Simulation summary

| formula | symmetry | functional | remark | result |
|---|---|---|---|---|
| rhombohedral ordered YInAl$_{1.5}$Ga$_{0.5}$O$_6$ | R3, #146 | SevenNet-l3i5+D3(BJ) (machine-learned potential) | - | Voigt–Reuss–Hill shear modulus 74.76 GPa; Young's modulus E in the Hill approximation 196.4 GPa; second-order elastic constant C$_{11}$ 312.6 GPa; second-order elastic constant C$_{12}$ 161.9 GPa; second-order elastic constant C$_{13}$ 110.6 GPa; second-order elastic constant C$_{33}$ 228.5 GPa |
| κ-Fe3AlC | Pm-3m | PBEsol | doubtful | Voigt–Reuss–Hill shear modulus 141.6 GPa; Young's modulus E in the Hill approximation 336.6 GPa; second-order elastic constant C$_{12}$ 40.44 GPa; second-order elastic constant C$_{44}$ 108.3 GPa; Voigt-Reuss-Hill Poisson ratio ν$_{VRH}$ 0.189; polycrystalline longitudinal sound velocity 7.357 km/s |